{"compound": "tetragonal silver indium sulfide", "method": "QSGW", "minimum direct band gap (QSGW) [eV]": 2.05, "measured": "band gap 1.9 eV (chalcopyrite, direct, at unspecified low temperature, electroreflectance)"}
{"compound": "Gd8Al7MoO24", "space_group": "P-1", "method": "HSE06 hybrid DFT", "theoretical electronic band gap [eV]": 3.3}
{"compound": "Sr6HfO8", "space_group": "Fm-3m", "method": "r2SCAN meta-GGA", "depth of the hole polaron level [eV]": 1.70, "stabilisation energy of the self-trapped hole relative to the delocalised hole [eV]": 0.62, "O-centered hole polaron level depth [eV]": 1.70}
{"compound": "BaIn4", "space_group": "I4/mmm", "system": "(112) surface", "method": "r2SCAN meta-GGA", "molecular NH3 adsorption energy (DFT, r2SCAN) [eV]": -0.67}
{"compound": "SrNi10As6", "space_group": "Pnma", "system": "(100) surface", "method": "r2SCAN meta-GGA", "energy of hydrogen adsorption with the regularized-restored SCAN (r²SCAN) functional [eV]": -0.424}
{"compound": "Sc2GeTe4", "space_group": "C2/m", "system": "(40-1) surface", "method": "r2SCAN+rVV10", "surface energy per unit area [J m⁻²]": 0.4}
{"compound": "MgZnS2", "space_group": "Pmn21", "method": "r2SCAN+rVV10", "modulus of rigidity [GPa]": 26, "E [GPa]": 70}
{"compound": "HfCu2", "space_group": "P6/mmm", "method": "r2SCAN meta-GGA", "D_calc [g/cm3]": 11.48, "energy relative to competing phases [meV per atom]": 41, "E_coh [eV/atom]": 4.88, "electronic DOS g(EF) [per eV per atom]": 0.41}